Computed values

We ran r2SCAN on Ga$_{6}$RhCo (#65) and found that its magnetic moment is 0.0 μB per atom.

When Re$_{2}$VTa (#225) is calculated with r2SCAN, the magnetic moment is 0.0 μB per atom.

When In$_{3}$Mg$_{3}$As$_{3}$Se$_{2}$S (#25) is calculated with HSE06, the magnetic moment is 0.0 μB per atom.

We ran r2SCAN+rVV10 on HgTe$_{7}$ (#152) and found that its magnetic moment is 0.0 μB per atom.

When Ga3AsS3 (Cm) is calculated with r2SCAN+rVV10, the magnetic moment is 0.0 μB per atom.

We ran r2SCAN on Ba2Ti2Fe2As4O (I4/mmm) and found that its magnetic moment is 0.0 μB per atom.

We ran HSE06+D3 on SnGa$_{2}$CdP$_{4}$ (#7) and found that its magnetic moment is 0.0 μB per atom.

We ran r2SCAN on GaSrAsTe (#36) and found that its magnetic moment is 0.0 μB per atom.

We ran r2SCAN on Ir$_{2}$Al$_{2}$Sr$_{4}$SbAsO$_{6}$ (#99) and found that its magnetic moment is 0.0 μB per atom.

We ran r2SCAN on SrTe$_{3}$O$_{8}$ (#84) and found that its magnetic moment is 0.0 μB per atom.

We ran r2SCAN+rVV10 on Cd3Sn (P63/mmc) and found that its magnetic moment is 0.0 μB per atom.

When TaSn$_{3}$O$_{8}$ (#71) is calculated with r2SCAN, the magnetic moment is 0.0 μB per atom.

We ran r2SCAN+rVV10 on nitrosonium hexafluorophosphate (#7) and found that its magnetic moment is 0.0 μB per atom.

We ran r2SCAN on Nd$_{2}$GeO$_{5}$ (#14) (remark: 4f moments left out) and found that its magnetic moment is 0.0 μB per atom.

We ran PBEsol on InWN2 (P63/mmc) and found that its magnetic moment is 0.0 μB per atom.

When Ge$_{2}$Te$_{3}$ (#166) is calculated with PBEsol, the magnetic moment is 0.0 μB per atom.

We ran r2SCAN+D4 on TmOBr (P4/nmm) (remark: 4f moments left out) and found that its magnetic moment is 0.0 μB per atom.

We ran r2SCAN+rVV10 on ordered Ba$_{0.5}$Sr$_{1.5}$TiGeO$_{6}$ (#123) and found that its magnetic moment is 0.0 μB per atom.

When IrPtP4 (Pbca) is calculated with r2SCAN, the magnetic moment is 0.0 μB per atom.

We ran r2SCAN+rVV10 on Ba(BrO$_{3}$)$_{2}$·H$_{2}$O (#9) and found that its magnetic moment is 0.0 μB per atom.

We ran r2SCAN on AlIr$_{2}$ReY$_{4}$CaH$_{24}$ (#160) and found that its magnetic moment is 0.0 μB per atom.

When ordered Mg$_{0.25}$Zn$_{0.75}$Ag (#229) is calculated with r2SCAN, the magnetic moment is 0.0 μB per atom.

We ran r2SCAN+rVV10 on ZnNa$_{2}$I$_{4}$ (#62) and found that its magnetic moment is 0.0 μB per atom.

We ran r2SCAN+U on ZnNiGe2O6 (R3) and found that its magnetic moment is 0.0 μB per atom.